First-principles data

According to r2SCAN+rVV10, Fm-3m Cs2ZrCl6 (111) on top of P6_3mc InN (0001)A has an interfacial work of separation of 0.835 J/m^2 and a shortest interatomic distance across the interface of 2.84 angstrom.